Simulation summary

- Li6Be3(BO3)4 (P-1): r²SCAN (remark: may include the filling of a band) potential vs. Li metal for removing the least tightly bound Li atom 4.81 V, Eb of the most loosely bound Li atom 4.81 eV
- LiNdGeO₄ (#60): r²SCAN (remark: may include the filling of a band) potential vs. Li metal for removing the least tightly bound Li atom 4.76 V, Eb of the most loosely bound Li atom 4.76 eV